{"compound": "CuYZr", "space_group": "P4/nmm, No. 129", "method": "LDA", "remark": "doubtful: it includes the strain energy of another functional's geometry", "enthalpy of formation [eV per atom]": -0.07}